DFT results

moly disilicide (I4/mmm, no. 139) (0.2 at.% excess Si) was studied in PBEsol + transition-state theory with r²SCAN vibrations (remark: the same calculation in r2SCAN missed its lab check on diffusion in compounds; may not be converged with the cell's size; a lower path may exist), where its activation energy for net-transport (non-tracer) diffusion of Si along the c axis at 300 °C equals 4.73 eV, its log10 of the mass-transport (non-tracer) diffusion coefficient of Si along the c axis in cm²/s at 100 °C equals -62.7, its log10 of the mass-transport (non-tracer) diffusion coefficient of Si along the c axis in cm²/s at 300 °C equals -40.4 and its log10 of the mass-transport (non-tracer) diffusion coefficient of Si along the c axis in cm²/s at 400 °C equals -34.2.
cadmium(II) selenide (P63mc, no. 186) (wurtzite structure, in shear on (10-10) along [-12-10], other stresses relaxed) was studied in PBEsol (remark: the same calculation in r2SCAN missed its lab check), where its ideal shear strength (ISS) taken as the first peak in true stress equals 2.23 GPa.
The etch step (*O)2SiF2 + HF(g) + NH3(g) → (*O)SiF3 + *OH + NH3(g) (HF breaking the Si-O back bond, with NH3 as the proton's relay; once the site has reacted with 1 HF) on α-cristobalite SiO2(101) with 4.9 single silanols per nm² (1.63 nm² cell) was studied in RPBE//r²SCAN+rVV10 (remark: not checked against measurements; a proton is already shared or passed in the adsorbed state), where its E_coads of both molecules before reaction (negative if bound) equals -0.92 eV.
Li_C in diamond (carbon) (charge -2, spin 1/2, about C3v symmetry, nucleus: C with 4 C at 1.49 to 1.55 Å, 1.49 Å from the atom with the most spin, mean of 3 alike) was studied in r²SCAN on HSE06 geometries, where its ∫(ρ↑ − ρ↓) dV over the atom's Voronoi cell equals -0.003 electrons.
the insertion channel of the gas-phase SiHCl + SiH2Cl2 reaction leading to SiH2ClSiHCl2 was studied in ωB97M-V//ωB97X-D3(BJ), where its ΔH_rxn at 298 K equals -171.7 kJ mol⁻¹, its Gibbs free energy of the products relative to the reactants at 100 °C and 1 bar equals -113.3 kJ mol⁻¹, its Gibbs free energy of the products relative to the reactants at 200 °C and 1 bar equals -97.0 kJ mol⁻¹, its Gibbs free energy of the products relative to the reactants at 300 °C and 1 bar equals -80.8 kJ mol⁻¹ and its Gibbs free energy of the products relative to the reactants at 400 °C and 1 bar equals -64.7 kJ mol⁻¹.
Within r2SCAN, an extra Br atom in amorphous Ta2N (in one cell, at the highest saddle of the easiest endless path, with nearby atoms Ta 2.47, Ta 2.51, Ta 2.52, Ta 2.56, Ta 2.58, Ta 2.76 Å away) (remark: a learned potential made the glass; no mode is imaginary here, as the unstable one also moves the host) is found to have an ω_min of the three Br vibrational modes in the frozen-host approximation of 148 cm⁻¹, a ν2 of Br (fixed host, ν1 ≤ ν2 ≤ ν3) of 240 cm⁻¹ and a Br vib. freq. (highest of 3, fixed host) of 256 cm⁻¹.
the gas-phase protolysis TiCl3F + HF → TiCl2F2 + HCl was studied in r²SCAN-D4//ωB97X-D3(BJ) (remark: the same calculation in ωB97M-V missed its lab check on activation energies), where its ΔH‡(298 K) relative to separated reactants on the singlet surface equals 10.4 kJ mol⁻¹.
a parallel bilayer of MoSi2N4 with its upper layer shifted 1/6 of the cell's long diagonal from AbBcBbA AbBcBbA stacking (under a vertical pressure of 4 GPa, sites lettered from the bottom, anions in capitals, AbBcBbA BcCaCcB is at 1/3) was studied in r²SCAN+rVV10 (remark: not checked against measurements), where its energy (enthalpy) relative to AbBcBbA BcCaCcB stacking equals 78.63 meV per unit cell, its spacing of the atomic planes bounding the van der Waals gap equals 2.947 angstrom and its electrostatic potential offset between vacuum plateaus (top minus bottom) equals 59.8 mV.
Within BEEF-vdW on rescaled rev-vdW-DF2 geometries, H in place of one Si atom 1.6 Å below the Ni/Si-terminated NiSi(010) surface (axes b < a < c, H sits at the side of the vacancy, whose formation is included) (remark: the same calculation in rev-vdW-DF2 missed its lab check on pure metals; metastable, as a structure with a displaced host atom lies lower) is found to have a defect formation energy of substitutional H at Si site, referenced to gaseous ½ H2 and elemental solid Si of 1.45 eV and a segregation energy relative to the equivalent site 5.0 Å below the surface (negative if this site is favored) of -0.15 eV.
Within r2SCAN, interstitial Si in Hf (P63/mmc) is found to have a μ(Si) of 0 μ_B, an Ω_rel of 23.2 Å^3 and a d_min(Si-Hf) of 2.49 angstrom.
Within ωB97M-V//r²SCAN+rVV10, the reaction O-H* + Sn(NMe2)4 → O-Sn(NMe2)3* + HNMe2 (first ligand exchange) on Ge(100)-(2×1), with one OH and one H on each dimer, and every OH on the same side of the row (1.28 nm² cell) (remark: r2SCAN+rVV10 missed its lab check on barriers) is found to have an Ea from the adsorbed state of 0.11 eV, an apparent barrier referenced to separated reactants of -1.02 eV, an Eb,rev referenced to the adsorbed products of 0.48 eV and a maximum uphill energy along the full pathway through desorption, from any state to any later one of 0.39 eV.
H_i near the HfO2/GaN(0001) interface (0.1 Å into the GaN from interface 2, the N face, (000-1), of GaN against HfO2, bonded to 1 N at charge +1, bonded to 3 Hf at charge -1) was studied in HISS (remark: one site in one model; includes a wider rearrangement of the stack; not converged with the cell's size; the same calculation in HSE06 missed its lab check), where its (+1/-1) charge transition level above the VBM of GaN equals 2.74 eV.
Within TASK, interstitial O near the interface of amorphous Al2O3 on amorphous InGa3Zn2O8 (0.2 Å into the amorphous InGa3Zn2O8 from interface 1, bonded to 1 O at charge +2, bonded to 2 Ga + 2 Zn at charge -2) (remark: one site in one model; the glass itself may hold the carrier; includes a wider rearrangement of the stack; the same calculation in HSE06 missed its lab check) is found to have an ε(+2/+1) − E_VBM, a-InGa3Zn2O8 of 0.34 eV.
Within HSE06, the Na_Mg-Na_Mg complex in periclase (magnesia) (in its lowest form at each charge) (remark: the supercell may bias an open shell's anisotropy; not checked against measurements) is found to have an algebraically smallest eigenvalue of Pij, the elastic dipole tensor, in the -1 charge state with EF at the valence-band edge (positive if the crystal expands) of 9.3 eV, an elastic dipole P_mid (intermediate eigenvalue, positive for outward expansion of the crystal), charge -1, EF = VBM of 12.9 eV and a largest principal value of the elastic dipole tensor in charge state -1 with the Fermi level at the VBM (positive for lattice expansion) of 13.9 eV.
Within LAK on r²SCAN geometries, a Zn atom (bonded to 4 O; to 5 O without the defect; 3.70 Å from the defect) at an O vacancy holding two H (charge +2; as one H on metal and a hydroxyl; the missing O was bonded to 4 In; nearest metals In at 2.1 Å, In at 2.3 Å, In at 2.3 Å, In at 2.7 Å and Zn at 3.7 Å) in amorphous indium zinc oxide with an atomic In:Zn ratio of 2:1 (remark: such values missed their lab check; a learned potential made the glass) is found to have a zinc-67 quadrupolar coupling C_Q of 34.0 MHz.
Within r²SCAN on HSE06 geometries, Au_In in cubic indium(III) phosphide (F-43m, no. 216) (charge +1, spin 3/2, about Td symmetry, nucleus: P with 4 In at 2.56 to 2.57 Å, 6.42 Å from the atom with the most spin, mean of 12 alike) (remark: the ground state is unsure) is found to have a ∫(ρ↑ − ρ↓) dV over the atom's Voronoi cell of 0.038 electrons.
the reaction Ir(C2H4)2(acac)* → Ir(CH3C(O)CC(CH3)O)(C2H4)2* + H* on Ir(111) precovered with 6.2 CH3 per nm² (1.61 nm² cell, acac: acetylacetonate) was studied in optB88-vdW//rev-vdW-DF2 (remark: the same calculation in rev-vdW-DF2 missed its lab check on clean surfaces' barriers; it binds differently on the clean surface), where its change in transition-state energy from the clean surface, with both energies relative to the gas equals 2.41 eV.
Within HSE06, the N_C-N_i complex in 4H-carborundum (in its lowest form at each charge) (remark: not checked against measurements) is found to have a ΔEf (q = 0) at a hydrostatic volume change ΔV/V0 = -1.5% of 199 meV, a ΔEf (q = 0) at a hydrostatic volume change ΔV/V0 = +1.5% of -192 meV, an E_form(ε_biax = -2%) − E_form(ε_biax = 0), (001) plane, q = 0 of 556 meV, an E_form(ε_biax = +2%) − E_form(ε_biax = 0), (001) plane, q = 0 of -529 meV, a change in defect formation energy at -1% strain under uniaxial stress along [100] for charge state 0, most favorable orientation of -28 meV and a change in defect formation energy at +1% strain under uniaxial stress along [100] for charge state 0, most favorable orientation of -174 meV.
A Ga atom (bonded to 4 O; 2.80 Å from the defect) at interstitial H (charge -1; as a hydroxyl; nearest metals Ga at 2.5 Å, Ga at 2.6 Å, In at 2.8 Å, Ga at 2.8 Å and Ga at 3.6 Å) in non-crystalline In–Ga–Zn oxide with [In]:[Ga]:[Zn] = 1:4:1 was studied in LAK on r²SCAN geometries (remark: such values missed their lab check; a learned potential made the glass; metals trap two of the electrons, and in HSE06 such forms are almost never as stable as charge +1), where its NQCC C_Q for Ga-71 equals 14.2 MHz.
The etch step (*Ge)(*GeH)(*Si)SiH → the surface without it + SiH2(g) (SiH2 leaving, with its neighbour's H) on Si0.5Ge0.5(100)-(2×1), with one H on each dimer atom (at the Si that starts bonded to H at 1.49, Si at 2.36, Ge at 2.40 and Ge at 2.45 Å, whose 2.40 Å bond breaks, whose 2.36 Å bond breaks, whose 2.45 Å bond breaks, 1.22 nm² cell) was studied in HSE06-D3(BJ)//r²SCAN+rVV10 (remark: r2SCAN+rVV10 missed its lab check on barriers; for the first to leave a perfect terrace; one random arrangement of the alloy; the products lie above the transition state; the saddle covers only part of the step), where its kinetic barrier equals 1.35 eV.
Within r2SCAN, Sn diffusing by the vacancy mechanism in Ni2Al3 (P-3m1, no. 164) (starting from Sn on Ni's site and a vacancy of Ni, whose lowest pair has Sn moved to Al's site) is found to have a Sn magnetic moment at the saddle point of 0 μ_B, a saddle-point relaxation volume of 17.4 Å^3, a minimum Sn-Ni distance at the transition state of 2.67 angstrom and a minimum Sn-Al distance at the transition state of 2.77 angstrom.
a bilayer of SnSSe (S-Sn-Se from the bottom) in AbC CbA stacking (sites lettered from the bottom, anions in capitals) was studied in HSE06-D3(BJ) on r²SCAN+rVV10 geometries (remark: not checked against measurements; sensitive to the layer spacing, which this method didn't relax), where its relative stacking energy (AbC AcB set to zero) equals 121.49 meV per unit cell.
polar o-phase Hf0.5Zr0.5O2 (Pca2_1) doped with Sr on 3.12% of cation sites, with 1.56% of the O sites vacant for charge compensation and a further 3.12% vacant uncompensated (stress-free, one quasi-random Zr16Hf15SrO61 cell) was studied in r²SCAN+rVV10, where its effective coordination number of O equals 3.4 and its mean bond distance of O to its bonded neighbours equals 2.136 angstrom.
The reaction Si-N + CH3OH → Si-OCH3 + H-N of one molecule with one Si-N bond in SiOCN glass (H atomic fraction 11%, model stoichiometry Si40O40N18C10H14) (at one 1.78 Å bond picked as typical, with the attacked Si bonded to 1 O, 2 N and 1 C, and the leaving N to 3 Si at angles of 109° and 126° to the bond, at the transition state) was studied in r²SCAN+rVV10 (remark: the glass is a bond-switching model; the attacked bond doesn't fully break; a higher saddle may lie on the way), where its Bader charge on the attacked Si atom equals 3.07 e, its Bader effective charge of the departing N atom equals -2.14 e, its Bader charge of the oxygen from the molecule equals -1.32 e and its transferred-H Bader charge equals 0.55 e.
Within r²SCAN+rVV10, a neutral Bi atom on Si's site in clean Si(001)-2×1 terminated by a monolayer of Sb (2.36 nm² cell) (remark: this method missed its lab check) is found to have a segregation energy from the ninth to the third atomic layer (between the dimer rows), negative if favourable of -0.20 eV, an energy change on moving the atom from the ninth to the fourth layer, between dimer rows of -0.16 eV and a sixth-layer segregation energy, referenced to the ninth layer, negative if favourable of -0.02 eV.
An O atom (bonded to 1 In and 2 Ga; to 2 In and 2 Ga without the defect; 3.48 Å from the defect) at interstitial H (charge -1; as a hydroxyl; nearest metals Zn at 2.3 Å, Zn at 2.4 Å, Ga at 2.5 Å, Ga at 2.6 Å and Zn at 2.7 Å) in non-crystalline In–Ga–Zn oxide with [In]:[Ga]:[Zn] = 2:3:1 was studied in r2SCAN (remark: such values missed their lab check; a learned potential made the glass; metals trap two of the electrons, and in HSE06 such forms are almost never as stable as charge +1), where its ¹⁷O C_Q equals 4.56 MHz and its quadrupolar asymmetry equals 0.58.
The Al_Hf-F_O complex in ferroelectric orthorhombic hafnium dioxide (charge -1, spin 1/2, on the O site with 3 Hf at a mean 2.10 Å, about C1 symmetry, nucleus: Hf with 7 O at 2.05 to 2.28 Å, 3.24 Å from the atom with the most spin) was studied in PBEsol on HSE06 geometries (remark: this charge is never the stable one; the electron may be partly the host's own), where its ∫(ρ↑ − ρ↓) dV over the atom's Voronoi cell equals 0.195 electrons.
An O atom (bonded to 1 Ga and 2 Zn at 1.80 to 2.02 Å) in amorphous gallium zinc oxide with an atomic Ga:Zn ratio of 2:1 (defect-free, quenched sample 4) was studied in HSE06 on r²SCAN geometries (remark: such values missed their lab check; a learned potential made the glass; the sign means little, as η is near 1), where its ¹⁷O C_Q equals -3.30 MHz.
Ru (Fm-3m) (in tension along [211], other stresses relaxed) was studied in PBEsol, where its true tensile stress at 1% strain equals 5.06 GPa, its true tensile stress at 2.5% strain equals 12.1 GPa and its true tensile stress at 5% strain equals 22.5 GPa.
K_i in wurtzite beryllia (in the lowest form on its migration path) was studied in PBEsol (remark: not checked against measurements), where its relaxation volume at charge +1, Fermi level at the top of the valence band equals 25.3 Å^3 and its relaxation volume ΔV_rel of the +1 charge state, Fermi energy at the conduction band edge equals 33.0 Å^3.
An O atom (bonded to 3 Ga at 1.87 to 1.90 Å) in amorphous indium gallium oxide with an atomic In:Ga ratio of 1:5 (defect-free, quenched sample 7) was studied in r2SCAN (remark: such values missed their lab check; a learned potential made the glass), where its ¹⁷O C_Q equals 6.58 MHz and its quadrupolar asymmetry equals 0.06.
An O atom (bonded to 2 In, 1 Ga and 1 Zn at 1.92 to 2.30 Å) in non-crystalline In–Ga–Zn oxide with [In]:[Ga]:[Zn] = 1:2:1 (defect-free, quenched sample 7) was studied in r2SCAN (remark: such values missed their lab check; a learned potential made the glass), where its ¹⁷O C_Q equals 3.54 MHz and its quadrupolar asymmetry equals 0.57.